First-principles data

With r2SCAN+rVV10, we obtain for a surface O atom (bonded to Si, and to Al of the adsorbate; 0.4 Å below the adsorbate-free surface's top heavy atom) beside the adsorbed product of the step Al-O-H* + HfCl4 → Al-O-HfCl3* + HCl (earlier: AlMe3 monomer binds at O-H and loses Me as CH4, then H2O replaces the grafted group's Me with OH, releasing CH4 (twice)) on α-cristobalite SiO2(101) with 4.9 Q³ silanols/nm² (adsorbate coverage of 0.61 per nm²) (remark: the product may have lower forms) an O-Si bond distance of 1.59 Å and a surface–adsorbate O–Al bond length of 1.71 Å.
Calculations on the O_Ru defect 0.7 Å below the Ru(10-10) surface (structural relaxation displaces oxygen from the site) with BEEF-vdW on rescaled rev-vdW-DF2 geometries (remark: the same calculation in rev-vdW-DF2 missed its lab check on pure metals; metastable, as the impurity lies lower away from the site) yield an incorporation energy of O in place of Ru (vs. gaseous H2O less H2 for O, crystalline Ru for the removed atom) of 1.24 eV and a segregation energy E_seg with respect to the same type of site at a depth of 4.6 Å (negative if this site is favoured) of -2.56 eV.